First-principles data

formula; space group; system; method; remark; thermoelectric power (TEP) at 300 K with doping of 1e+18 per cubic centimetre [uV/K]; thermoelectric power (TEP) at 300 K with doping of 1e+19 per cubic centimetre [uV/K]; thermoelectric power (TEP) at 300 K with doping of 1e+20 per cubic centimetre [uV/K]; thermoelectric power (TEP) at 300 K with doping of 1e+21 per cubic centimetre [uV/K]
ordered CdSe0.5S0.5; No. 115; free holes; HSE06 + spin-orbit coupling; -; 497; 307; 148; 56
Mg2BaSi2O7; No. 15; free holes; r2SCAN + spin-orbit coupling; The holes are so heavy that they may hop rather than move in bands, which the calculation assumes; 734; 536; 338; 146